First-principles data

Zn2In2Se5 [P21] / r2SCAN+rVV10 / enthalpy of formation -0.74 eV/atom
orthorhombic Al₅ErNi₂ [Immm, #71] / r²SCAN / enthalpy of formation -0.59 eV/atom
Cr2TcO6 [P-31m] / r2SCANh / enthalpy of formation -1.97 eV/atom
monoclinic NiO₃Pd₂ [C2/m, #12] / r2SCAN+U / enthalpy of formation -0.73 eV/atom
monoclinic FO₄Sr₂V [P2₁/c, #14] / r²SCAN / enthalpy of formation -3.34 eV/atom
triclinic O₇ScVW [P1, #1] / r2SCAN+rVV10 / enthalpy of formation -2.79 eV/atom
hexagonal BN₃Zn₃ [P6₃/m, #176] / r²SCAN / enthalpy of formation -0.37 eV/atom
NiFe2SiO6 [P21/c] / r2SCAN+U / enthalpy of formation -2.00 eV/atom
KNaTc2O6 [P4/mmm] / r²SCAN / enthalpy of formation -1.78 eV/atom
Mn3Ir25 [R3] / r²SCAN / enthalpy of formation -0.09 eV/atom
monoclinic Ca₂Gd₂O₅ [C2/m, #12] / r²SCAN / enthalpy of formation -3.44 eV/atom
monoclinic AlBaSn₃ [Cm, #8] / r²SCAN / enthalpy of formation -0.39 eV/atom
AlRuVO5 [Cc] / r2SCAN+U / enthalpy of formation -2.28 eV/atom
rhombohedral O₂₁Sr₇Ta₄V₂ [R32, #155] / r²SCAN / enthalpy of formation -3.22 eV/atom
RuIrTaSe6 [C2/m] / r2SCAN+rVV10 / enthalpy of formation -0.63 eV/atom
trigonal Ge₃SiTe₅ [P3̄, #147] / r2SCAN+rVV10 / enthalpy of formation -0.07 eV/atom